Calculated properties

## cubic SrTiO<sub>3</sub> (space group Pm-3m, No. 221), substitutional Re on the Sr site
r2SCAN results
nearest-neighbour distance d<sub>NN</sub> of Re (neighbour: O), charge +5: 1.71 Å
off-center distance of the Re dopant, charge state +5: 0.84 Å
nearest-neighbour distance d<sub>NN</sub> of Re (neighbour: O), charge +4: 1.70 Å
off-center distance of the Re dopant, charge state +4: 0.79 Å
nearest-neighbour distance d<sub>NN</sub> of Re (neighbour: O), charge +3: 1.94 Å
off-center distance of the Re dopant, charge state +3: 0.98 Å

## Pb2ZrTiO6 (space group R3m), Re on Ti's site
HSE06 results
remark: this charge state isn't settled
nearest-neighbour distance d<sub>NN</sub> of Re (neighbour: O), charge 0: 2.00 Å
off-center distance of the Re dopant, charge state 0: 0.12 Å
nearest-neighbour distance d<sub>NN</sub> of Re (neighbour: O), charge -1: 2.00 Å
off-center distance of the Re dopant, charge state -1: 0.13 Å